Within r²SCAN+rVV10, TiCoSn(112̄0) surface in P6₃/mmc (film 8.8 angstroms in thickness) is found to have a γ_surf of 1.9 J/m².
Nb₅Mo₄(110) surface in I4/mmm (film 6.8 angstroms in thickness) was studied in PBEsol, where its γ_surf equals 2.8 J/m².
Within LDA, Mg₃Ga(112̄0) surface in P6̄m2 (film 7.9 angstroms in thickness) (remark: doubtful: it includes the strain energy of another functional's geometry) is found to have a γ_surf of 0.7 J/m².
Ti₂MoAl(110) surface in P4/mmm (film 9.1 angstroms in thickness) was studied in r²SCAN+SOC, where its γ_surf equals 2.3 J/m².
TaNbIn(100) surface in I4mm (film 6.9 angstroms in thickness) was studied in N12 (remark: doubtful: it includes the strain energy of another functional's geometry), where its γ_surf equals 2.4 J/m².
Within r²SCAN, Ti₂TaGe(110) surface in P4/mmm (film 7.0 angstroms in thickness) is found to have a γ_surf of 1.9 J/m².
Within HSE12s, the (001) surface of TaIrSi in Pnma (14.5 Å film) (remark: doubtful: it includes the strain energy of another functional's geometry) is found to have a γ_surf of 3.4 J/m².
Within MACE-MPA-0 (machine-learned potential), MgCeSn₂(100) surface in I4̄2m (film 8.2 angstroms in thickness) is found to have a γ_surf of 0.6 J/m².
Ba₂Pt₆AlP(112̄0) surface in R3̄m (film 9.8 angstroms in thickness) was studied in HSE06 (remark: doubtful: it includes the strain energy of another functional's geometry), where its γ_surf equals 1.1 J/m².
Within PET-OMAD-S (machine-learned potential), hafnium dodecaboride(001) surface in Fm3̄m (film 3.7 angstroms in thickness) is found to have a γ_surf of 3.6 J/m².
The (110) surface of RuNi4 in I4/m (11.9 Å film) was studied in LDA (remark: doubtful: it includes the strain energy of another functional's geometry), where its γ_surf equals 3.2 J/m².
Within r²SCAN, V₄SiSe₈(001) surface in F4̄3m (film 10.0 angstroms in thickness) (remark: doubtful: the cells may be in different spin or electronic states, so their differences needn't come from the stated change) is found to have a γ_surf of 0.1 J/m².
Y₂Pd₂Cu₃(100) surface in C2/m (film 13.3 angstroms in thickness) was studied in PBEsol, where its γ_surf equals 1.4 J/m².
Within HSE06, InBiSe₂(101̄0) surface in R3̄m (film 3.7 angstroms in thickness) (remark: doubtful: it includes the strain energy of another functional's geometry) is found to have a γ_surf of 0.4 J/m².
Ti₂NbRh₃(110) surface in P4/mmm (film 4.1 angstroms in thickness) was studied in r²SCAN, where its γ_surf equals 2.1 J/m².
Within MACE-MPA-0 (machine-learned potential), scandium dioxide(010) surface in C2/m (film 10.1 angstroms in thickness) is found to have a γ_surf of 1.2 J/m².